Compound & Case & Method & Shortest Ir–O(hydroxide) distance [Å] & Length of the longest iridium–hydroxide bond [Å] & Shortest iridium–water bond length [Å] & Longest Ir–water bond distance [Å] \\
\hline
aqueous species Ir(OH)3(H2O)3⁺ & spin-1/2 octahedral complex & B3LYP-D4/C-PCM with no outer waters & 1.926 & 1.965 & 2.059 & 2.141 \\